DFT results

HSE06 run on CuCdGaS3 (space group No. 20) finished: calculated direct band gap = 1.89 eV, calculated band-gap energy (incl. SOC) = 1.88 eV, volumetric mass density = 4.51 g/cc, ΔE vs. competing phases = 21 meV atom⁻¹
r2SCAN run on BaAg2SiS4 (space group No. 23) finished: total magnetic moment per atom = 0.0 μB per atom
r2SCAN run on (101)-oriented Ti11O18 surface (space group No. 1) finished: surface energy γ = 1.2 J/m²
r²SCAN+rVV10, from the optical spectrum run on BiIn4Te3 (space group I4/mmm), wavelength: 633, thickness: 10 finished: plasma frequency ωp of the free electrons = 6.05 eV